Calculated properties

Task: estimate the r2SCAN molecular dynamics result for the recoil ejection of SiHO from the surface of Si0.5Ge0.5(100) (2×1), H-capped on every dimer atom, with 0.8 nm⁻² of extra O added (kick along the outward normal to the group SiHO as a whole with ligands that it shared with its neighbours, which has 1 Si-Si, 1 Si-Ge and 1 O-Si bonds to the surface and whose Si lies 1.38 Å below the highest atom, 1.22 nm² cell at 0 K, one trajectory after a recoil of 10.59 eV).
Answer: kinetic energy of the SiHO along the normal (at 8.12 fs) 8.82 eV, kinetic energy of the SiHO along the normal (at 17.01 fs) 6.13 eV, kinetic energy of the SiHO along the normal (at 27.51 fs) 4.10 eV, kinetic energy of the SiHO along the normal (at 41.01 fs) 3.21 eV, kinetic energy of the SiHO along the normal (at 54.51 fs) 2.55 eV and kinetic energy of the SiHO along the normal (at 71.01 fs) 1.88 eV